First-principles data

* ordered Ge₀.₁₂₅Si₀.₈₇₅ (space group #217): DFT-r2SCAN atomic volume 20.4 Å³/atom
* ZrNb₂O₇ (space group #205): DFT-HSE06 maximum phonon frequency ω_max at Γ (HSE06, no NAC) 1010 cm-1, HSE06 integrated intensity of the strongest infrared band 9099 km/mol per formula unit, summed intensity of all IR-active modes per unit volume with the HSE06 hybrid functional 85.68 km/mol per Å³, HSE06-calculated ratio of the strongest infrared line's strength to the summed strength of all lines 54 %, HSE06 frequency of the most intense IR mode 722 cm-1
* ScIn3S6 (space group R3): DD-r²SCANH with spin-orbit coupling calculated VBM–CBM gap 2.67 eV
* Ba3AlO5 (space group I4/mcm): DFT-r2SCAN magnetization M 0.11 Bohr magnetons per atom
* Nb₂Si (space group #140): G0W0 from r²SCAN inelastic lifetime τ of 2 eV electrons in the G0W0 approximation 6.4 fs, electron inelastic mean free path λ at 2 eV in the G0W0 approximation 2.6 nm, electron inelastic mean free path λ at 5 eV in the G0W0 approximation 0.6 nm, G0W0 quasiparticle lifetime of holes 2 eV below the Fermi level 6.4 fs, inelastic mean free path (IMFP) of 2 eV holes from G₀W₀ 1.5 nm
* CaMgZnAs₂ (space group #156): DFT-r2SCAN ρ 4.23 g/cm^3, E_coh per atom 3.18 eV atom⁻¹
* LuWO₄ (space group #13): r²SCAN+U with the gap of HSE06, with independent particles film extinction coefficient at 248 nm 0.57, 248 nm refractive index (RI) of the film 2.70
* NiCu₂Zn (space group #123): r²SCAN, quasi-harmonic to first order direction-averaged linear expansion coefficient α_L(300 K) computed with the r2SCAN functional 13.9 ×10⁻⁶ K⁻¹, average linear thermal expansion coefficient from 300 to 1000 K calculated with r2SCAN 14.7 ×10⁻⁶ K⁻¹, thermodynamic Gruneisen parameter γ_th at T = 300 K from the r2SCAN meta-GGA 2.01, constant-volume thermal pressure coefficient at 300 K from the r2SCAN functional 6.79 MPa/K